{"compound": "tetragonal Sb4GaAs5", "space_group": "I-4", "system": "in the unit cell of In4GaAs5", "method": "MGGAC", "density of states within about 0.2 eV of the Fermi level [states/eV per atom]": 0.411}
{"compound": "monoclinic BaPdSe2O6", "space_group": "C2/c", "method": "HSE06", "calculated smallest direct gap [eV]": 3.757, "hole mass (harmonic mean over directions) [m_e]": 1.792}
{"compound": "hemusite (Cu6SnMoS8)", "system": "under an applied pressure of 4 GPa", "method": "PBEsol", "hole mass (harmonic mean over directions) [m_e]": 0.385}
{"compound": "scheelite LuNbO4", "space_group": "I41/a", "method": "r2SCAN", "calculated band gap [eV]": 4.20}
{"compound": "tetragonal FePdP", "space_group": "P4/nmm", "method": "HSE12s", "density of states within about 0.2 eV of the Fermi level [states/eV per atom]": 0.316, "spin polarisation near the Fermi level [%]": 25.64, "largest spin moment on one atom [μB]": 2.589}
{"compound": "triclinic Cd2Be4Se3S3", "space_group": "P1", "method": "r2SCAN", "density [g/cm³]": 4.351, "mean distance to the nearest neighbour [Å]": 2.226, "lattice constant a [Å]": 6.387, "lattice constant b [Å]": 6.544, "lattice constant c [Å]": 6.551, "mean distance from the Be site to its 4 nearest neighbours [Å]": 2.200}
{"compound": "monoclinic C12H32N2O9", "space_group": "C2", "method": "r2SCAN+D3(BJ)", "energy of formation [eV per atom]": -0.46}
{"compound": "rhombohedral Ru2Co3Si10", "space_group": "R-3m", "system": "under an applied pressure of 10 GPa", "method": "LDA", "density of states within about 0.4 eV of the Fermi level [states/eV per atom]": 0.329}
{"compound": "SnSeTe", "system": "2D sheet, strained +2% along both in-plane axes", "method": "SCAN", "ionization potential [eV]": 5.81}
{"compound": "rhombohedral MgAgPt3Si", "space_group": "R3m", "method": "LDA", "density of states within about 0.2 eV of the Fermi level [states/eV per atom]": 0.291}
{"compound": "WSSe", "system": "2D sheet", "method": "r2SCAN", "remark": "doubtful", "ionization potential [eV]": 5.98}
{"compound": "hexagonal In2TeSe", "space_group": "P63mc", "method": "GW (G0W0 from HSE06)", "calculated smallest direct gap [eV]": 1.262}